First-principles data

## near-interface O vacancy in GeO2/Ge(001), 2.1 Å into the amorphous GeO2 from interface 1, total charge +1, reaction: Ge-H-Ge → Ge-Ge + H on a nearby anion
HISS + transition-state theory with a kT/h prefactor results
remark: one path at one site in one model; not checked against measurements
common logarithm of the forward rate coefficient in s⁻¹, with zero-point correction, at 125 °C: -6.1
common logarithm of the forward rate coefficient in s⁻¹, with zero-point correction, at 400 °C: 1.9

## tantalum diboride in P6/mmm, Zn-on-Ta substitution
PBEsol on r²SCAN geometries results
remark: not checked against measurements
Zn impurity formation energy, referenced to bulk Zn and bulk Ta: 2.90 eV

## amorphous Ga2O3 (a-Ga2O3), Ga atom (bonded to 4 O and 1 H; to 4 O without the defect; 1.83 Å from the defect) at interstitial H (charge -1; as H on metal; nearest metals Ga at 1.6 Å, Ga at 1.8 Å, Ga at 3.3 Å, Ga at 3.3 Å and Ga at 3.4 Å)
r²SCAN results
remark: not checked against measurements; a learned potential made the glass; usually not the lowest form at this charge; without the cell's charged background, about 0.2 eV higher per unit of positive charge; with the core hole its sign may differ
Ga 1s XPS binding energy shift (initial-state approximation) referenced to the mean of all Ga sites in the defect-free film: 0.24 eV
initial-state Ga 1s core-level shift (CLS) from the same atom's binding energy in the pristine structure: 0.04 eV

## dititanium nitride in P42/mnm, Zr diffusion via vacancies, on Ti's site, paired with a vacancy of Ti
RPBE on r²SCAN geometries results
remark: not checked against measurements; activation energies built on it missed their lab check
energy barrier for migration parallel to [001]: 2.26 eV
upper bound on the migration barrier for three-dimensional diffusion: 2.30 eV
energy of the highest solute–vacancy exchange transition state above the lowest-energy solute–vacancy pair: 2.00 eV

## antiparallel bilayer of GaSe-type InS in AbbA BaaB stacking, sites lettered from the bottom, anions in capitals
rev-vdW-DF2 with spin-orbit coupling results
remark: not checked against measurements
VBM energy at 0.19 of the way from Γ to K, with the vacuum level above the slab set to zero: -6.321 eV
layer 1 contribution to the VBM (layers counted from the bottom): 50 %
layer 2 contribution to the VBM (layers counted from the bottom): 50 %
zone-center conduction-band minimum (CBM) measured from the upper-surface vacuum level: -5.014 eV
share of the CBM partial charge density in layer 1 from the bottom: 50 %
share of the CBM partial charge density in layer 2 from the bottom: 50 %

## non-crystalline In–Ga–Zn oxide with [In]:[Ga]:[Zn] = 3:1:1, O atom (bonded to 4 In; 3.84 Å from the defect) at an O vacancy (charge 0; the missing O was bonded to 2 In and 2 Zn; nearest metals In at 1.6 Å, In at 1.8 Å, Zn at 2.3 Å, Zn at 2.5 Å and Zn at 3.2 Å)
LAK on r²SCAN geometries results
remark: such values missed their lab check; a learned potential made the glass; includes a lasting rearrangement of the glass
¹⁷O C_Q: 4.11 MHz

## cubic yttrium(III) oxide in Ia-3, complex formed by a Zr-on-Y substitution and a Si-on-Y substitution, in its lowest form at each charge
HSE06 results
remark: not checked against measurements
ΔEf (q = 0) at a hydrostatic volume change ΔV/V0 = -1.5%: -132 meV
ΔEf (q = 0) at a hydrostatic volume change ΔV/V0 = +1.5%: 120 meV
formation energy relative to the unstrained crystal at -2% biaxial strain in the (001) plane, most stable orientation, defect charge 0: -281 meV
formation energy relative to the unstrained crystal at +2% biaxial strain in the (001) plane, most stable orientation, defect charge 0: 26 meV
E_form(ε = -1%) − E_form(ε = 0), uniaxial σ ∥ [110], q = 0, lowest-energy orientation: -131 meV
E_form(ε = +1%) − E_form(ε = 0), uniaxial σ ∥ [110], q = 0, lowest-energy orientation: -48 meV

## hydroxylated α-Al2O3(0001), with 15.3 bridging OH per nm², surface O atom (bonded to H and 2 Al, and to Al of the adsorbate; donating 2 H bonds to O; 0.1 Å above the adsorbate-free surface's top heavy atom) beside intact adsorbed AlH3(NMe3), coverage 0.73 per nm²
r²SCAN ΔSCF on r²SCAN+rVV10 geometries results
remark: its lab check passed, but had no case like this
O 1s binding energy (referenced to the vacuum level of the adsorbate-free surface, calibrated to one measured line): 536.21 eV
XPS chemical shift of O 1s from the substrate component: 1.97 eV
initial-state component of the O 1s binding energy shift with respect to the substrate line: 1.53 eV
O 1s final-state shift vs. the substrate line: 0.44 eV

## H interstitial near the amorphous HfO2/amorphous Al2O3 interface, 1.9 Å into the amorphous Al2O3 from interface 1, bonded to 1 O at charge +1, bonded to 2 Al at charge -1
TASK results
remark: one site in one model; not converged with the cell's size; the same calculation in HSE06 missed its lab check
(+1/-1) charge transition level above the VBM of amorphous HfO2: 3.81 eV

## Ru(EtCp)2 adsorbed on bare In0.5Ga0.5As(110), coverage 0.51 per nm², intact
r²SCAN+rVV10 results
remark: the alloy is an ordered stand-in
slab deformation energy: 0.07 eV
E_def(adsorbate): 0.03 eV
interaction energy between the deformed adsorbate and the deformed surface: -1.11 eV
nonlocal vdW term of the adsorption energy: -0.58 eV

## CH3O adsorbed on the (211) face of iridium already covered with 1.6 cyclopentadienyl ligands per square nanometer, 1.82 nm² cell
rev-vdW-DF2 results
Bader charge on the adsorbate (net): -0.43 e
adsorption-induced work function shift Δφ: -0.11 eV
wavenumber of the stiffest harmonic adsorbate mode: 2987 1/cm

## β-Si3N4(0001) with mixed NH2 (6.0 per nm²) and NH (6.0 per nm²) termination, reaction N-SiH2(NHtBu)* + NH2 → N-SiH2(NH2)* + NHtBu (ligand's substitution by a radical; following N-H* + SiH2(NHtBu)2 → N-SiH2(NHtBu)* + tBuNH2; the grafted Si is bonded to one NH of the surface), 1.50 nm² cell
transition-state theory on HSE06-D3(BJ)//r²SCAN+rVV10 with a ωB97M-V cluster correction results
remark: not checked against measurements; a barrierless path may exist
log rate (base 10, s⁻¹ per free site) with the gas at 1 Torr as the initial state, at 100 °C: 1.9
log rate (base 10, s⁻¹ per free site) with the gas at 1 Torr as the initial state, at 200 °C: 1.9
log rate (base 10, s⁻¹ per free site) with the gas at 1 Torr as the initial state, at 300 °C: 2.0
log rate (base 10, s⁻¹ per free site) with the gas at 1 Torr as the initial state, at 400 °C: 2.1
common logarithm of the rate constant in s⁻¹ for going from the path's initial state over the barrier at 100 °C: 9.8
common logarithm of the rate constant in s⁻¹ for going from the path's initial state over the barrier at 200 °C: 10.3

## amorphous indium gallium oxide with an atomic In:Ga ratio of 1:2, O atom (bonded to 2 In and 1 Ga; 1.82 Å from the defect) at interstitial H (charge -1; as a hydroxyl; nearest metals Ga at 2.4 Å, Ga at 2.4 Å, Ga at 2.5 Å, In at 2.6 Å and Ga at 3.1 Å)
HSE06 on r²SCAN geometries results
remark: such values missed their lab check; a learned potential made the glass; metals trap two of the electrons, and in HSE06 such forms are almost never as stable as charge +1; includes a lasting rearrangement of the glass
¹⁷O C_Q: 4.49 MHz

## amorphous In-Ga-Zn oxide (In:Ga:Zn = 5:1:6), In atom (neighbours O at 2.06, 2.08, 2.11 and 2.26 Å; nearest metal In at 2.97 Å; 1.98 Å from the defect) at an O vacancy holding one H (charge 0; as H on metal; the missing O was bonded to 2 In and 2 Zn; nearest metals Zn at 1.9 Å, In at 2.0 Å, In at 2.0 Å, Zn at 2.3 Å and Zn at 3.1 Å)
r²SCAN results
remark: a learned potential made the glass; it may ionize in a larger cell; this form is never the stable one in HSE06
s-projected atomic spin population (PAW sphere): 0.010 electrons
np↑ − np↓ within the atomic PAW sphere: 0.009 electrons
net spin of d character in the atom's projector augmented-wave sphere: 0.005 electrons

## clean (111)-oriented copper surface, one impact of a neutral 25 eV Kr atom, incident along the normal, on a line that passes 0.71 Å from Cu at the top and 1.90 Å from Cu at the top, slab at 0 K, at the moment of the greatest force on the projectile
r²SCAN+rVV10 on r²SCAN geometries results
remark: not checked against measurements; one trajectory, not a mean
potential energy V (zero for the slab at rest with the projectile far away): 10.84 eV

## product complex of the gas-phase protolysis Cu(P(CH3)3)Cp + HCl → Cu(P(CH3)3)Cl + CpH, singlet
PW6B95-D3(BJ)//ωB97X-D3(BJ) results
remark: not checked against measurements
relative enthalpy ΔH at 298 K (isolated reactants taken as zero): -81.1 kJ mol⁻¹

## non-crystalline In–Ga–Zn oxide with [In]:[Ga]:[Zn] = 2:1:3, O atom (bonded to 2 In and 2 Zn; 2.81 Å from the defect) at an O vacancy holding one H (charge +1; as H on metal; the missing O was bonded to 1 In, 1 Ga and 1 Zn; nearest metals Zn at 1.9 Å, In at 2.2 Å, In at 3.0 Å, Zn at 3.1 Å and Zn at 3.1 Å)
HSE06 on r²SCAN geometries results
remark: such values missed their lab check; a learned potential made the glass; includes a lasting rearrangement of the glass
¹⁷O C_Q: -2.50 MHz

## amorphous Ga-Zn oxide (Ga:Zn = 5:1), Zn atom (bonded to 4 O at 1.91 to 2.04 Å), defect-free, quenched sample 4
HSE06 on r²SCAN geometries results
remark: such values missed their lab check; a learned potential made the glass
C_Q(⁶⁷Zn): 37.5 MHz

## MoO2Cl2(ads) → MoOCl2(ads) + O(ads) on MoSi2(112) (tetragonal, Si termination, I precoverage 5.6 nm⁻²), 1.24 nm² cell
rev-vdW-DF2 results
remark: this method missed its lab check on clean surfaces' barriers; the surface itself rearranges; the layer rearranges into a higher form than its reference, and a lower one may exist; the search may have missed a lower arrangement of the layer
reaction barrier measured from the adsorbed reactant: 0.59 eV
Ea,app (from the gas-phase reactant): -1.09 eV
ΔEa,app (covered − clean), with gas-phase reference states: 1.48 eV

## homogeneous gas-phase reaction of the Hf(N(CH3)2)4 precursor with SiH2Cl2 (silylated product Hf(N(CH3)2)3(SiHCl2), byproduct HN(CH3)2)
ωB97X-D3(BJ) results
reaction entropy ΔSr (298 K, 1 bar): -2.0 J/(mol K)
zero-point energy correction to the reaction enthalpy: 13.1 kJ mol⁻¹

## amorphous indium gallium oxide with an atomic In:Ga ratio of 1:5, In atom (bonded to 6 O; to 5 O without the defect; 3.48 Å from the defect) at an O vacancy (charge +2; the missing O was bonded to 3 Ga; nearest metals Ga at 1.8 Å, Ga at 2.3 Å, Ga at 2.4 Å, Ga at 2.5 Å and In at 3.5 Å)
r²SCAN results
remark: such values missed their lab check, which had only other elements; a learned potential made the glass
nuclear quadrupole interaction constant C_Q(¹¹⁵In): 186 MHz
quadrupolar asymmetry parameter ηQ: 0.74

## SiH2I adsorbed on Si-terminated RhSi(011) (MnP type, axes b < a < c) carrying 12.6 preadsorbed Si per nm², 1.58 nm² cell
r²SCAN+rVV10//rev-vdW-DF2 results
remark: the same calculation in rev-vdW-DF2 missed its lab check on clean surfaces; the search may have missed a lower arrangement of the layer
ΔEf (vs. SiH4(g), HI(g), H2(g)): -1.66 eV
change in E_ads with respect to the pristine surface (positive = less strongly bound): 0.82 eV

## F on O's site in amorphous Ga-Zn oxide (Ga:Zn = 1:2), mean over 5 sites with 1 Ga + 3 Zn around the replaced O
HSE06 results
remark: a learned potential made the glass; not checked against measurements; some of its traps are shallow in r2SCAN, and may ionise in a larger cell
(+/−) transition level below the conduction band: -0.15 eV

## near-interface Si vacancy in HfSiO4/Si(001), 0.4 Å into the Si from interface 1, the upper (001) face of Si against HfSiO4, at a site bonded to 2 O + 2 Si, Fermi level at the VBM of Si, against Si
HSE06 results
remark: one site in one model; includes a wider rearrangement of the stack; not converged with the cell's size; not checked against measurements
formation energy for a defect charge of 0: 2.24 eV
formation energy for a defect charge of -1: 3.79 eV
formation energy for a defect charge of -2: 4.65 eV